DFT results

According to HSE06 hybrid DFT, antisite Te on the Zn sublattice in ordered ZnTe$_{0.25}$Se$_{0.75}$ [No. 215] has a ZPL (e⁻ capture at q = +1) of 1.42 eV, a d$_{FC}$ (electron capture, initial charge state +1) of 0.49 eV, an average phonon energy for electron capture in charge state +1 of 19 meV, a lower limit of the Huang-Rhys parameter for electron capture at q = +1 of 26.1, a classical CC-diagram barrier to nonradiative electron trapping by a defect of charge +1 of 0.43 eV and a PL peak position for radiative electron capture by the +1 charge state of 0.92 eV. At the r2SCAN meta-GGA level, the (100) surface of Bi2InS4 [Pbam] (ending in S over S and Bi) shows a surface energy γ of 0.28 J/m2. According to r2SCAN meta-GGA, the (10$\bar{1}$0) surface of Al$_{9}$Co$_{2}$Sr [No. 191] (top layer a half-occupied layer of SrAl, then 2 Al) has an outward displacement of the outermost Sr atoms relative to the slab centre of -0.46 angstrom and an outward displacement of the outermost Al atoms relative to the slab centre of 0.11 angstrom. At the r2SCAN meta-GGA level, a random mixed crystal of HfO$_{1.875}$Se$_{0.125}$ [No. 14] shows a cell volume per atom of 12.1 Å³/atom.